DFT results

With HSE06 hybrid DFT, we obtain for an Ag–H defect pair (Ag$_{\mathrm{Si}}$–H$_{\mathrm{i}}$) in diamond cubic elemental silicon (Fd$\bar{3}$m) (charge -1, spin 1/2, about Cs symmetry, nucleus: Si with 4 Si at 2.36 to 2.37 Å, 2.36 Å from the atom with the most spin, mean of 2 alike) (remark: not fully relaxed) a local spin population from Voronoi analysis of 0.041 electrons, an integrated s spin density inside the atomic PAW sphere of 0.002 electrons, a p-projected spin magnetization within the atom's PAW sphere of 0.009 electrons and an atomic d spin population ρ$_{d}$ (PAW sphere) of 0.004 electrons.